Simulation summary

Calculations on vacancy-mediated W diffusion in Ti2CN [I4_1/amd] (ordered alloy, substitutional on the Ti site, paired with a Ti vacancy) with r2SCAN yield a net atomic charge of W from Bader analysis, lowest-energy state of 1.90 e, a μ(W) in the lowest-energy state of 0.0 μB, a defect relaxation volume in the ground state of -1.2 Å³, a minimum W-C distance in the ground state of 1.97 Å and a minimum W-N distance in the ground state of 2.14 Å. With scalar-relativistic ωB97M-V, we obtain for an isolated neutral Sb–Os atom pair (lowest-lying state found, central collision (b = 0), energy in the centre-of-mass frame) (remark: not checked against measurements; lacks spin-orbit coupling, which matters here) a distance of closest approach r0 at E = 1 eV of 1.962 Å, a distance of closest approach r0 at E = 3 eV of 1.885 Å, a distance of closest approach r0 at E = 10 eV of 1.732 Å, a distance of closest approach r0 at E = 30 eV of 1.531 Å, a distance of closest approach r0 at E = 100 eV of 1.257 Å and a distance of closest approach r0 at E = 300 eV of 1.003 Å. With r²SCAN+rVV10, we obtain for the etch step (*O)2SiF2 + HCl(g) → (*O)SiClF2 + *OH (HCl breaking the Si-O back bond) on α-quartz SiO2(0001) surface with 9.7 F atoms/nm² (A_cell = 1.44 nm²) (remark: so low a frequency is only rough) a lower limit on the imaginary-mode frequency νi at the saddle point of 176 1/cm. With HSE06, we obtain for wurtzite Al0.75Sc0.25N with 8.33% In on the cation sublattice (zero pressure, one Al32Sc12In4N48 SQS, single-domain state) (remark: the same calculation in r2SCAN+rVV10 missed its lab check) a 33 component of the piezoelectric strain tensor d of 13.5 pm/V, a 31 component of the piezoelectric strain tensor d of -5.2 pm/V, a 15 component of the piezoelectric strain tensor d of -3.0 pm/V and a d33,f of a substrate-clamped film along the c axis of 8.28 pm/V. Calculations on polar orthorhombic (Pca21) HfO2 with Mg on 3.12% of the cation sites and compensating vacancies on 1.56% of the O sites ((111) layer biaxially strained by -3%, one Hf31MgO63 quasirandom cell, no configurational averaging) with r²SCAN+rVV10 yield a V/N_cation of 32.01 Å³, a mean polar displacement of the anions from their fluorite sites of 0.290 Å and an average in-plane stress (positive = tensile, negative = compressive) of -13.0 GPa. With r²SCAN-D4//ωB97X-D3(BJ), we obtain for the reaction CHF2(g) + e⁻ → CF2⁺(g) + H(g) + 2e⁻ (remark: not checked against measurements) a 0 K thermochemical limit for the reaction of 13.98 eV. Calculations on the net ALD reaction Ni(PF3)4(g) + 6 SiH2Cl2(g) → NiSi2(s) + 4 H2(g) + 4 PF3(g) + 4 SiHCl3(g) with ωB97M-V with measured sublimation enthalpies and rev-vdW-DF2's formation energy of the solid (remark: this method missed its lab check) yield a heat of reaction at 298 K (ΔH) of -0.50 eV. Calculations on cleavage fracture on a (10-10) plane decorated with Be_Al substitutional defects in AlN [P6_3mc] (WZ phase, Be coverage of the plane 1.62 nm⁻² = 1 per 4 primitive surface cells, cell charge q = 0, interlayer distance at the cut 1.79 Å, both surfaces Al–N terminated) with HSE06 on r²SCAN geometries (remark: not checked against measurements; may depend on the slab's thickness) yield a change in relaxed ideal work of fracture per Be atom (energy at the new surface minus that in the bulk, negative if embrittling) of -2.07 eV, a change in relaxed work of separation ΔW_sep/W_sep,0 relative to the pure crystal of -11.5 % and an ideal work of separation to form two relaxed surfaces of 4.13 J/m2.